Simulation summary

crystal, symmetry, case, theory, remark, result, experiment
vanadium aluminum carbide MAX phase, P63/mmc, +1.5% (10-10) biaxial strain, DFT-r2SCAN, -, c-axis length 13.31 angstrom; density 4.839 g/cm^3; mean nearest-neighbour distance 2.197 angstrom; d_min(V–first shell) 2.009 angstrom; distance from vanadium to the furthest atom in its first coordination sphere 2.027 angstrom; strain perpendicular to the (10-10) plane -0.823 %, "unstrained V2AlC (211 MAX phase, P63/mmc): density 4.8 g/cm³; unstrained V2AlC (H phase (Cr2AlC type), P63/mmc): a = 2.913, c = 13.14 Å"
BaSr3Zr4O12, P-42m, +1% biaxial strain in the (001) plane, DFT-HSE06, -, calculated min. direct gap 5.095 eV, -
Y4SeS4, C2/m, -, DFT-r2SCAN, -, ΔHf -2.32 eV per atom, -
rubidium germanium chloride, R-3, -, DFT (LDA), doubtful: it includes the strain energy of another functional's geometry, ΔHf -1.39 eV per atom, -
ordered CsSn0.5Ge0.5I3, R3m, uniaxially strained by -2% along [11-20], DFT-PBEsol, -, average volume per atom 42.7 Å^3/atom, -
Y3Ni2MnAl3, P-62m, "-2.25% (0001) biaxial strain, out-of-plane dimension fixed", DFT-PBEsol, -, mean nearest-neighbour distance 2.656 angstrom; d_min(Mn–first shell) 2.555 angstrom; distance from manganese to the furthest atom in its first coordination sphere 2.833 angstrom, -
CoAg3Cu4, P2/m, -, DFT (LDA), -, net magnetization 0.18 μB per atom, -
Na2ZnBr2I2, P1, -, DFT-PBEsol, -, GH 1.99 GPa; Young's modulus E in the Hill approximation 5.45 GPa; VRH Poisson's ratio 0.368; longitudinal wave velocity of the polycrystalline aggregate 1.664 km s⁻¹; transverse acoustic velocity vT in polycrystalline form 0.761 km s⁻¹, -
TaNbPd6, P-6m2, +2% biaxial strain in the (11-20) plane, DFT-PBEsol, -, calculated energy band gap 0.00 eV, -
NdPt2SiGe, I4mm, +3.6% shear strain between [001] and [100], MS0, -, net magnetization 0.65 μB per atom, -
LuRuZn4, F-43m, -, revTPSS, -, density of states N(E) averaged over approximately EF ± 0.2 eV 0.613 states/eV per atom, -
CaAg2GeO4, I222, on the lattice of SrAg2GeO4, vdW-DF-cx, -, calculated energy band gap 0.00 eV, -